Ba2CdF6 (space group P-3m1) by PBEsol (remark: doubtful) -> hole effective mass mh* harmonically averaged over directions 2.175 mₑ
Li2TeI6 (space group R-3) by r2SCAN+D3(BJ) -> hole effective mass mh* harmonically averaged over directions 1.311 mₑ